## clean W(110), reaction RuCpEt(CO)2 → Ru(C5H5)Et(CO)* + CO* (RuCpEt(CO)2 = dicarbonyl(cyclopentadienyl)(ethyl)ruthenium), 1.13 nm² cell
r²SCAN+rVV10 results
remark: an unconfirmed saddle
minimum possible magnitude of the transition state's imaginary frequency: 195 cm⁻¹

## α-cristobalite SiO2(101) with a surface fluorine density of 4.9 nm⁻², etch step (*O)SiF3 + HF(g) + NH3(g) → *OH + NH3(g) + SiF4(g) (HF breaking the last Si-O back bond, with NH3 as the proton's relay; once the site has reacted with 2 HF), 1.63 nm² cell
r²SCAN+rVV10 results
remark: the saddle covers only a later part of the step; so low a frequency is only rough
lower-bound value of the transition structure's imaginary frequency: 81 cm⁻¹

## Si(100)-(2×1) surface with every surface dimer terminated by one H per atom, etch step (*Ge)2(*SiH)SiF + HF(g) + H2O(g) → (*Ge)(*SiH)SiF2 + *GeH + H2O(g) (HF breaking the Si-Ge back bond, with H2O as the proton's relay; Ge in place of two of the site's Si neighbours), 1.18 nm² cell
r²SCAN+rVV10 results
remark: the saddle covers only a later part of the step
lower bound for the TS imaginary mode (magnitude): 178 cm⁻¹

## (100) germanium with a 2×1 dimer reconstruction and every dimer atom singly H-terminated, etch step (*Ge)2(*GeH)GeH + HF(g) + H2O(g) → (*Ge)2(*GeH)GeF + H2(g) + H2O(g) (HF replacing H, with H2O as the proton's relay), 1.28 nm² cell
r²SCAN+rVV10 results
lower-bound value of the transition structure's imaginary frequency: 573 cm⁻¹

## β-Si3N4(0001) surface with 6.0 NH2 groups and 6.0 NH groups per nm², etch step (*N)2(*NH)Ge(NH2) + HCl(g) → (*N)2(*NH)GeCl + NH3(g) (HCl replacing NH2; Ge in place of the reacting Si atom), 1.50 nm² cell
r²SCAN+rVV10 results
remark: the saddle covers only a later part of the step; so low a frequency is only rough
lower-bound value of the transition structure's imaginary frequency: 190 cm⁻¹